Within DFT (r2SCAN), La2GaAl2 in C2/m is found to have a states at the Fermi level of 0.63 per eV per atom.

Within DFT (r2SCAN), AlIn3Sc12 in P4/mmm is found to have a states at the Fermi level of 0.63 per eV per atom.

MoVZr in Imma was studied in DFT (r2SCAN), where its states at the Fermi level equals 0.96 per eV per atom.

YIr3Al2 in P6/mmm was studied in DFT (r2SCAN), where its states at the Fermi level equals 0.51 per eV per atom.

InNi8Sc3 in R3m was studied in DFT (r2SCAN), where its states at the Fermi level equals 0.81 per eV per atom.

IrLiB in Fddd was studied in DFT (r2SCAN), where its states at the Fermi level equals 0.088 per eV per atom.

Ni3Be2Si2 in R3m was studied in DFT (r2SCAN), where its states at the Fermi level equals 0.32 per eV per atom.

Within DFT (r2SCAN), RhLaSi2 in Pnma is found to have a states at the Fermi level of 0.44 per eV per atom.

V3IrPt2 in P4/mmm was studied in DFT (r2SCAN), where its states at the Fermi level equals 0.67 per eV per atom.

MoPt12Cu3 in P4/mmm was studied in DFT (r2SCAN), where its states at the Fermi level equals 0.83 per eV per atom.

ZrHfSc2 in R3m was studied in DFT (r2SCAN), where its states at the Fermi level equals 1.15 per eV per atom.

Within DFT (r2SCAN), CoZrHfAs in P21/m is found to have a states at the Fermi level of 0.57 per eV per atom.